Computed values

Compound  Space group  Case  Theory  Remark  Isotropic ²⁹Si hyperfine coupling a [MHz]  Axial ²⁹Si hyperfine coupling b (A∥ = a + 2b) [MHz]
diamond cubic Si  Fd-3m  interstitial Fe next to interstitial H, charge +2, spin 3/2, about Cs symmetry, nucleus: Si with 1 H at 1.59 Å, 3 Si at 2.34 to 2.41 Å and 1 Fe at 2.47 Å, 2.47 Å from the atom with the most spin  r²SCAN on HSE06 geometries  rough, as it's sensitive to the k-mesh; the isotropic part lacks core polarization  -6.48  -3.87
4H-SiC  P63mc  B on C's site next to interstitial H, 4H polytype, charge -1, spin 1/2, on the quasi-cubic site of C, about Cs symmetry, nucleus: Si with 3 C at 1.89 to 1.91 Å and 1 B at 1.93 Å, 2.9 Å from the atom with the most spin, mean of 2 alike  PBEsol on HSE06 geometries  this charge is never the stable one; the isotropic part lacks core polarization  -11.7  -3.28
β-Si3N4  -  C_Si, charge -3, spin 1/2, about C1 symmetry, nucleus: Si with 4 N at 1.71 to 1.74 Å, 2.53 Å from the atom with the most spin  HSE06  this charge is never the stable one; the isotropic part lacks core polarization  -59.7  -3.64